Computed values

interstitial H near the interface of amorphous ZrO2 on amorphous Al2O3, 4.7 Å into the amorphous Al2O3 from interface 2, bonded to 1 O at charge +1, bonded to 2 Al at charge -1 by DFT-r2SCAN (remark: one site in one model; a metastable level in HSE06; the same calculation in HSE06 missed its lab check) => transition level above valence band of amorphous ZrO2 (0/-1) 1.62 eV